| Compound | Space group | System | Method | Remark | Result |
|---|---|---|---|---|---|
| adsorbate-free Ru (0001) facet | - | intact adsorbed 2,2,6,6-tetramethyl-3,5-heptanedione (enol), adsorbed at a surface density of 0.63 × 10¹⁴ per cm² | r²SCAN on r²SCAN+rVV10 geometries | - | work function (WF) of the surface with the adsorbed species 4.06 eV |
| exit-channel complex of the gas-phase Ti(CH₃)Cl₃ + NH₂ → Ti(CH₂)Cl₃ + NH₃ abstraction | - | spin doublet | ωB97X-D3(BJ) | - | carbon–hydrogen distance for the bond that the reaction cleaves 2.92 Å; Mayer bond order of the C–H bond broken in the reaction 0.00; d(N–H) for the bond formed by the reaction 1.02 Å; N–H Mayer BO (bond made in the reaction) 0.97 |
| zircon-type ZrSiO₄ | - | complex formed by an Y atom occupying a Zr lattice site and a F atom occupying an O lattice site, charge +1, spin 1/2, about C1 symmetry, nucleus: Zr with 8 O at 2.07 to 2.31 Å, 2.2 Å from the atom with the most spin | PBEsol on HSE06 geometries | the isotropic part lacks core polarization | axial hyperfine parameter b of ⁹¹Zr (defined by A∥ = a + 2b) 0.33 MHz |
| indium arsenide | F4̄3m | constant hydrostatic P = −2 GPa, tension ∥ [100], other σij relaxed, σ and ε referenced to the state under P alone | HSE06 on r²SCAN geometries | on a coarse k-mesh that may miss the band edges | bandgap at the r2SCAN peak stress 0.00 eV |
| a-HfO₂-coated a-Al₂O₃ | - | O atom (bonded to 3 Al at 1.74 to 2.01 Å; 4.7 Å from the defect's centre; 2.5 Å into the amorphous Al2O3 from the interface) at an O vacancy (charge 0; 0.1 Å into the amorphous Al2O3 from the interface) in a stack | PBEsol ΔSCF on HSE06 geometries | atoms' shifts narrowly missed their lab check; one small model of the interface; a lower structure may be missing | O 1s core-level shift with respect to the mean binding energy in the interior of a-Al₂O₃ without the defect -0.48 eV; initial-state (IS) core-level shift ΔEIS of O 1s, with the mean binding energy inside the defect-free amorphous Al₂O₃ taken as zero -0.50 eV; O 1s CLS, screening part (ref. mean line inside defect-free a-Al₂O₃) 0.02 eV |
| AlH2(EtCp) adsorbed on Al-terminated NiAl(100) | - | - | rev-vdW-DF2 | an adsorbate's ring lies on the surface, and has nearly left its metal | shortest aluminum-aluminum bond from adsorbate to surface 2.63 Å; shortest adsorbate-to-substrate Al–Ni bond distance 2.66 Å; shortest adsorbate-to-substrate C–Al bond distance 2.04 Å; shortest adsorbate-to-substrate H–Al bond distance 1.76 Å; maximum C-C bond length within the adsorbate 1.57 Å; Al–C bond length in the adsorbate 1.95 Å |
| gaseous Rh(EtCp)(CO) | - | name: carbonyl(ethylcyclopentadienyl)rhodium | binary-encounter-Bethe (BEB) theory on G0W0 levels//ωB97X-D3(BJ) | not checked against measurements; a ground state's spin is unsure | electron-impact total ionization cross section (TICS) at 50 eV 26.9 Å²; electron-impact total ionization cross section (TICS) at 70 eV 28.3 Å²; electron-impact total ionization cross section (TICS) at 100 eV 27.7 Å²; electron-impact total ionization cross section (TICS) at 200 eV 22.2 Å²; electron-impact total ionization cross section (TICS) at 500 eV 13.1 Å²; electron-impact total ionization cross section (TICS) at 1000 eV 8.00 Å² |
| rhombohedral perovskite LAO | - | Re atom occupying an Al lattice site | r²SCAN with HSE06 band edges | - | highest stable defect charge state 4 e; lower limit of the stable charge states -2 e |